{"formula": "monoclinic YZnAl", "sg": "#12", "xc": "r2SCAN", "4d-projected electron count per Y site in the occupied bands": 2.4, "occupied Y 4d band centre relative to EF [eV]": -1.95, "3d-projected electron count per Zn site in the occupied bands": 9.9, "occupied Zn 3d band centre relative to EF [eV]": -7.36, "3p-projected electron count per Al site in the occupied bands": 2.7, "occupied Al 3p band centre relative to EF [eV]": -2.39}
{"formula": "tetragonal SrMnSbF", "sg": "#129", "xc": "r2SCAN", "2p-projected electron count per F site in the occupied bands": 5.8, "occupied F 2p band center relative to the valence band maximum [eV]": -6.34}
{"formula": "ZnGa2Al2", "sg": "Ibam", "xc": "r2SCAN", "3p-projected electron count per Al site in the occupied bands": 2.2, "occupied Al 3p band centre relative to EF [eV]": -3.98}
{"formula": "hexagonal Ca3AlN3", "sg": "#176", "xc": "r2SCAN", "3p-projected electron count per Al site in the occupied bands": 1.1, "occupied Al 3p band center relative to the valence band maximum [eV]": -2.13, "2p-projected electron count per N site in the occupied bands": 4.7, "occupied N 2p band center relative to the valence band maximum [eV]": -1.23}
{"formula": "orthorhombic Cu3O2(SeO4)", "sg": "#63", "xc": "r2SCAN+U", "3d-projected electron count per Cu site in the occupied bands": 9.2, "occupied Cu 3d band center relative to the valence band maximum [eV]": -3.63, "4p-projected electron count per Se site in the occupied bands": 1.4, "occupied Se 4p band center relative to the valence band maximum [eV]": -6.78, "2p-projected electron count per O site in the occupied bands": 5.0, "occupied O 2p band center relative to the valence band maximum [eV]": -3.64}
{"formula": "orthorhombic La2CoGa", "sg": "#63", "xc": "r2SCAN", "4s-projected electron count per Ga site in the occupied bands": 1.3, "occupied Ga 4s band centre relative to EF [eV]": -6.01, "4p-projected electron count per Ga site in the occupied bands": 2.2, "occupied Ga 4p band centre relative to EF [eV]": -1.35}
{"formula": "C37H18Cl12O6P2", "sg": "R3", "xc": "r2SCAN+rVV10", "2p-projected electron count per C site in the occupied bands": 2.7, "occupied C 2p band center relative to the valence band maximum [eV]": -5.35, "1s-projected electron count per H site in the occupied bands": 0.7, "occupied H 1s band center relative to the valence band maximum [eV]": -6.03, "3p-projected electron count per P site in the occupied bands": 1.7, "occupied P 3p band center relative to the valence band maximum [eV]": -6.94}
{"formula": "KHf2(PO4)3", "sg": "R-3c", "xc": "r2SCAN", "3p-projected electron count per K site in the occupied bands": 6.0, "occupied K 3p band center relative to the valence band maximum [eV]": -11.15, "5d-projected electron count per Hf site in the occupied bands": 1.7, "occupied Hf 5d band center relative to the valence band maximum [eV]": -4.00, "3p-projected electron count per P site in the occupied bands": 1.0, "occupied P 3p band center relative to the valence band maximum [eV]": -5.10}
{"formula": "monoclinic Co3Ni4Ir2", "sg": "#12", "xc": "r2SCAN", "3d-projected electron count per Co site in the occupied bands": 7.7, "occupied Co 3d band centre relative to EF [eV]": -2.93, "3d-projected electron count per Ni site in the occupied bands": 8.8, "occupied Ni 3d band centre relative to EF [eV]": -2.36, "5d-projected electron count per Ir site in the occupied bands": 8.1, "occupied Ir 5d band centre relative to EF [eV]": -3.59}
{"formula": "monoclinic GaSbO3", "sg": "#9", "xc": "r2SCAN", "5p-projected electron count per Sb site in the occupied bands": 1.5, "occupied Sb 5p band center relative to the valence band maximum [eV]": -3.82, "2p-projected electron count per O site in the occupied bands": 5.0, "occupied O 2p band center relative to the valence band maximum [eV]": -3.50}
{"formula": "LaPdZnSi2", "sg": "I-4m2", "xc": "r2SCAN", "5d-projected electron count per La site in the occupied bands": 2.4, "occupied La 5d band centre relative to EF [eV]": -2.78, "4f-projected electron count per La site in the occupied bands": 0.2, "occupied La 4f band centre relative to EF [eV]": -2.06, "4d-projected electron count per Pd site in the occupied bands": 9.3, "occupied Pd 4d band centre relative to EF [eV]": -3.69}
{"formula": "tetragonal MgRuSi4", "sg": "#140", "xc": "r2SCAN", "4d-projected electron count per Ru site in the occupied bands": 7.6, "occupied Ru 4d band centre relative to EF [eV]": -3.83, "3p-projected electron count per Si site in the occupied bands": 2.8, "occupied Si 3p band centre relative to EF [eV]": -4.33}
{"formula": "tetragonal Ti2CrIr", "sg": "#123", "xc": "r2SCAN", "3d-projected electron count per Ti site in the occupied bands": 2.9, "occupied Ti 3d band centre relative to EF [eV]": -2.10, "3d-projected electron count per Cr site in the occupied bands": 5.2, "occupied Cr 3d band centre relative to EF [eV]": -1.55, "5d-projected electron count per Ir site in the occupied bands": 8.0, "occupied Ir 5d band centre relative to EF [eV]": -3.69}
{"formula": "cubic TiFeRhIn", "sg": "#216", "xc": "r2SCAN", "3d-projected electron count per Ti site in the occupied bands": 2.8, "occupied Ti 3d band centre relative to EF [eV]": -1.88, "3d-projected electron count per Fe site in the occupied bands": 6.8, "occupied Fe 3d band centre relative to EF [eV]": -2.00, "4d-projected electron count per Rh site in the occupied bands": 8.4, "occupied Rh 4d band centre relative to EF [eV]": -2.79}
{"formula": "triclinic RbAg2MoBr8", "sg": "#2", "xc": "r2SCAN+U+rVV10", "4p-projected electron count per Br site in the occupied bands": 5.4, "occupied Br 4p band centre relative to EF [eV]": -2.25}
{"formula": "orthorhombic Nb14WAu", "sg": "#65", "xc": "r2SCAN", "4d-projected electron count per Nb site in the occupied bands": 4.2, "occupied Nb 4d band centre relative to EF [eV]": -1.76, "5d-projected electron count per W site in the occupied bands": 5.0, "occupied W 5d band centre relative to EF [eV]": -1.96, "5d-projected electron count per Au site in the occupied bands": 9.4, "occupied Au 5d band centre relative to EF [eV]": -5.67}
{"formula": "orthorhombic Ti3Ga2Al", "sg": "#65", "xc": "r2SCAN", "3p-projected electron count per Al site in the occupied bands": 2.3, "occupied Al 3p band centre relative to EF [eV]": -3.23}
{"formula": "Ga4V2O9", "sg": "P-3c1", "xc": "r2SCAN+U", "4s-projected electron count per Ga site in the occupied bands": 0.5, "occupied Ga 4s band center relative to the valence band maximum [eV]": -7.53, "4p-projected electron count per Ga site in the occupied bands": 0.7, "occupied Ga 4p band center relative to the valence band maximum [eV]": -5.56, "3d-projected electron count per V site in the occupied bands": 3.1, "occupied V 3d band center relative to the valence band maximum [eV]": -2.31}
{"formula": "tetragonal ScFe3Rh4", "sg": "#123", "xc": "r2SCAN", "3d-projected electron count per Sc site in the occupied bands": 1.9, "occupied Sc 3d band centre relative to EF [eV]": -3.19, "3d-projected electron count per Fe site in the occupied bands": 6.4, "occupied Fe 3d band centre relative to EF [eV]": -4.14, "4d-projected electron count per Rh site in the occupied bands": 8.4, "occupied Rh 4d band centre relative to EF [eV]": -3.26}
{"formula": "Sn2GeS4", "sg": "Cm", "xc": "r2SCAN+rVV10", "3p-projected electron count per S site in the occupied bands": 4.6, "occupied S 3p band center relative to the valence band maximum [eV]": -3.79}
{"formula": "monoclinic NaUTiO5", "sg": "#15", "xc": "r2SCAN+U", "6d-projected electron count per U site in the occupied bands": 1.6, "occupied U 6d band center relative to the valence band maximum [eV]": -3.98, "5f-projected electron count per U site in the occupied bands": 2.5, "occupied U 5f band center relative to the valence band maximum [eV]": -1.63, "3d-projected electron count per Ti site in the occupied bands": 2.0, "occupied Ti 3d band center relative to the valence band maximum [eV]": -3.54}
{"formula": "tetragonal AgGa2Se4", "sg": "#82", "xc": "r2SCAN+rVV10", "4d-projected electron count per Ag site in the occupied bands": 9.7, "occupied Ag 4d band centre relative to EF [eV]": -3.47, "4s-projected electron count per Ga site in the occupied bands": 1.0, "occupied Ga 4s band centre relative to EF [eV]": -7.07, "4p-projected electron count per Ga site in the occupied bands": 1.8, "4p-projected electron count per Se site in the occupied bands": 4.5}
{"formula": "AuGaO2", "sg": "R-3m", "xc": "r2SCAN", "2p-projected electron count per O site in the occupied bands": 4.9, "occupied O 2p band center relative to the valence band maximum [eV]": -5.21}
{"formula": "monoclinic CuGe2P3", "sg": "#9", "xc": "r2SCAN", "3d-projected electron count per Cu site in the occupied bands": 9.7, "occupied Cu 3d band center relative to the valence band maximum [eV]": -3.38, "4s-projected electron count per Ge site in the occupied bands": 1.3, "occupied Ge 4s band center relative to the valence band maximum [eV]": -10.47, "4p-projected electron count per Ge site in the occupied bands": 2.4, "3p-projected electron count per P site in the occupied bands": 3.7}